DFT results

* Zr2TiNi3PdAs4 (No. 6): DFT-r2SCAN mean net atomic charge of Zr from Bader analysis 1.62 e, mean net atomic charge of Ti from Bader analysis 1.44 e, mean net atomic charge of Ni from Bader analysis -0.16 e, mean net atomic charge of Pd from Bader analysis -0.61 e, mean net atomic charge of As from Bader analysis -0.89 e
* LaMgPt4Al2 (No. 166): DFT-r2SCAN width of the photon-energy range with hyperbolic dispersion 0.00 eV, average interband ε₂ between 800 and 2500 nm 47
* Mg2Rh5B3 (No. 127): DFT-r2SCAN unscreened free-electron (Drude) plasma energy 4.19 eV, smallest principal Drude plasma energy ħω_p 3.61 eV, lowest plasmon energy ħω_pl 16.91 eV, percentage of solar radiation absorbed by an opaque slab 46 %, luminous transmittance of a 10 nm thick film 29 %, width of the photon-energy range with hyperbolic dispersion 0.00 eV
* ScTi2AlN (No. 123): DFT-r2SCAN color coordinate L* 76, CIELAB a* (+ red, − green) 1, CIELAB b* -6, C* value in CIELAB color space 6
* La2(C4O4)(SO4)2·4H2O (No. 14): r2SCAN+rVV10 electron density-of-states effective mass 12 m₀, effective density of states for electrons at T = 300 K 9.8e+20 cm^-3, energy separation to the next conduction band 0.00 eV, hole effective mass 12 m₀, hole DOS effective mass 7.7 m₀, effective DOS N_v (T = 300 K) 5.4e+20 cm^-3
* BaEuMnS3 (Cmcm): r2SCAN+rVV10 nearest-neighbour Mn–S distance 2.36 Å, nearest-neighbour Eu–S distance 2.86 Å, nearest-neighbour Ba–S distance 3.19 Å
* Sc4Mg5Ag (No. 123): DFT-r2SCAN principal EFG component V_zz at the Ag site -4.50 ×10²¹ V/m², EFG asymmetry (Ag) 0.00
* LaZn3Al (Cmme): DFT-r2SCAN magnitude of e²qQ/h at the Al site 6.89 MHz, highest Al NQR frequency 2.07 MHz
* Gd2ICl5 (Pm): r2SCAN+rVV10 hole effective mass along b 0.48 m₀, m_h at 3° to the (001) plane normal 18 m₀
* YFeGa2 (No. 65): DFT-r2SCAN average Bader volume per Y atom 16.5 Å^3, average Bader volume per Fe atom 16.2 Å^3, average Bader volume per Ga atom 21.0 Å^3
* ScAl2 (No. 194): DFT-r2SCAN minimum Al–Al interatomic distance 2.60 Å, nearest-neighbour Sc–Al distance 3.11 Å
* TaCrB2 (No. 38): DFT-r2SCAN real part of the dielectric constant at a wavelength of 633 nm 4.8, imaginary relative permittivity (2nk) at 633 nm 17
* ScPd2Al4 (No. 62): DFT-r2SCAN reflectivity at 450 nm 51 %, reflectivity at 550 nm 50 %, reflectivity at 633 nm 53 %, reflectivity at 650 nm 54 %
* La2CuGa7 (No. 99): DFT-r2SCAN ħω_p 3.38 eV, r.m.s. Fermi speed 6.17 ×10⁵ m/s, product of resistivity and mean free path 29.0 ×10⁻¹⁶ Ω m², lowest plasma frequency ω_p 2.32 eV, plasma frequency along the direction where it is highest 3.80 eV, product of resistivity and electron mean free path along the most favourable axis 24.1 ×10⁻¹⁶ Ω m²
* C8H12ClNO2 (Cc): r2SCAN+rVV10 shifted to the HSE06 gap photon energy at which the direct absorption coefficient reaches 1 μm⁻¹ 4.17 eV, theoretical onset energy in excess of the band gap E_g 0.05 eV, photon energy at which the direct absorption coefficient reaches 10 μm⁻¹ 4.54 eV, α at 589 nm (direct transitions only) 0.00 per μm, theoretical maximum power conversion efficiency of a 0.5 μm thick solar cell from direct absorption 0.0 %
* C7H5NO5 (No. 2): r2SCAN+rVV10 elastic stiffness constant C11 24.1 GPa, elastic stiffness constant C12 16.8 GPa, elastic stiffness constant C13 13.4 GPa, elastic stiffness constant C22 37.9 GPa, elastic stiffness constant C23 19.0 GPa, elastic stiffness constant C33 33.9 GPa